formula; symmetry; case; theory; result
Co2 Ga2 Sr1; I4/mmm, No. 139; -; hybrid DFT (HSE06); "elastic constant C44 33.41 GPa; Poisson's ratio (Hill average) 0.194; longitudinal speed of sound in a polycrystal 4.300 km/s; transverse speed of sound in a polycrystal 2.649 km/s; elastic Debye temperature 332.0 K"
In1 Y2 Zn1; Amm2, No. 38; -; PET-MAD-S 1.6 (machine-learned potential); volume 25.8 Å³/atom
Cd1 Pd1 Rh1 Sc1; F-43m, No. 216; keeping the ScRhNiCd lattice; r²SCAN+rVV10; "density of states within about 0.2 eV of the Fermi level 0.504 states/eV per atom; mean Fermi velocity 3.994 10⁵ m/s"
Ge1 In1 Ir2; P4/mmm, No. 123; -; MACE-MPA-0 (machine-learned potential); "elastic constant C44 29.13 GPa; Poisson's ratio (Hill average) 0.389; longitudinal speed of sound in a polycrystal 4.348 km/s; transverse speed of sound in a polycrystal 1.853 km/s; elastic Debye temperature 248.5 K"
In2 S5 Se1 Y2; P1, No. 1; -; DFT (r2SCAN); static permittivity 18.7
Sn2PbSi; I-42d; -2% uniaxial strain along [110]; OFR2; density of states within about 0.2 eV of the Fermi level 0.063 states/eV per atom
RbBaSb; P63/mmc; -; DFT (r2SCAN); "elastic constant C33 33.86 GPa; elastic constant C44 12.32 GPa; Poisson's ratio (Hill average) 0.313; longitudinal speed of sound in a polycrystal 2.713 km/s; transverse speed of sound in a polycrystal 1.416 km/s; elastic Debye temperature 136.0 K"
Ge2 Ni2 Pd1 V1; P4mm, No. 99; pressurized to 15 GPa; DFT (r2SCAN); calculated band gap 0.00 eV